{"compound": "Y5PAs4", "space_group": "No. 71", "system": "+0.8% biaxial strain in the (001) plane", "method": "PBEsol", "volume [Å³ per atom]": 23.6}
{"compound": "Sc4Ag2AuAl", "space_group": "No. 166", "method": "PBEsol", "elastic constant C33 [GPa]": 174.6, "elastic constant C44 [GPa]": 32.68, "Poisson's ratio (Hill average)": 0.334, "longitudinal speed of sound in a polycrystal [km/s]": 4.615, "transverse speed of sound in a polycrystal [km/s]": 2.304, "elastic Debye temperature [K]": 287.4}
{"compound": "Ga2AlP3", "space_group": "No. 156", "method": "MACE-MPA-0 (machine-learned potential)", "volume [Å³ per atom]": 20.8}
{"compound": "AgZnGaS3", "space_group": "No. 8", "system": "+2% biaxial strain in the (001) plane, other dimensions held", "method": "r2SCANh", "calculated band gap [eV]": 1.71}
{"compound": "SrTaNO2", "space_group": "No. 46", "system": "-3% biaxial strain in the (001) plane", "method": "HSE06", "lattice constant a [Å]": 5.539, "lattice constant b [Å]": 5.564, "lattice constant c [Å]": 8.197, "density [g/cm³]": 8.271, "mean distance to the nearest neighbour [Å]": 2.070, "shortest distance from Sr to its first shell of neighbours [Å]": 2.519}
{"compound": "Ga4As3Sb", "space_group": "No. 215", "method": "GFN1-xTB (tight binding)", "volume [Å³ per atom]": 25.3}
{"compound": "KCN", "space_group": "No. 160", "system": "at 20 GPa", "method": "LDA", "hole mass (harmonic mean over directions) [m_e]": 2.362}
{"compound": "Sc5Ag4Al", "space_group": "No. 123", "method": "PBEsol", "shear modulus (Hill average) [GPa]": 36.98, "Young's modulus (Hill average) [GPa]": 97.55, "elastic constant C11 [GPa]": 117.0, "elastic constant C12 [GPa]": 75.51, "elastic constant C13 [GPa]": 76.75, "elastic constant C33 [GPa]": 115.6}
{"compound": "Nb4CN3", "space_group": "Cmmm", "method": "PET-MAD-S 1.6 (machine-learned potential)", "lowest optical phonon at the zone centre (negative if imaginary) [cm⁻¹]": 79.71}
{"compound": "ZrTe5", "space_group": "Cmcm", "system": "-3% biaxial strain in the (001) plane", "method": "r2SCAN+D3(BJ)", "calculated band gap [eV]": 0.00, "observed": "unstrained ZrTe5 (Cmcm): optical gap = 0.07 eV (single crystal, sample B, sample-dependent absorption onset, optical conductivity)"}
{"compound": "Mg2C3", "space_group": "No. 58", "system": "+1% biaxial strain in the (001) plane", "method": "PET-OMat-S (machine-learned potential)", "energy relative to the unstrained cell [meV/atom]": 1.578, "mean in-plane stress, positive in tension [GPa]": 1.983}
{"compound": "TaSi5CGe5", "space_group": "No. 156", "method": "r2SCAN", "lattice constant a [Å]": 3.760, "lattice constant c [Å]": 19.45, "density [g/cm³]": 4.856, "mean distance to the nearest neighbour [Å]": 2.283}
{"compound": "ZrSeTe", "space_group": "C2", "method": "vdW-DF2", "remark": "doubtful: it includes the strain energy of another functional's geometry", "energy relative to the C2/m order [meV/atom]": 7.324}
{"compound": "NbV2S2Se4", "space_group": "No. 156", "system": "no spin", "method": "rev-vdW-DF2", "volume [Å³ per atom]": 20.1}
{"compound": "Sr4PSbICl", "space_group": "No. 2", "system": "P-1 order", "method": "WC", "remark": "doubtful: it includes the strain energy of another functional's geometry", "energy relative to the P2/m order [meV/atom]": -3.587}
{"compound": "BaCaAl2O5", "space_group": "No. 8", "method": "rigid-ion Morse (force field)", "volume [Å³ per atom]": 12.6}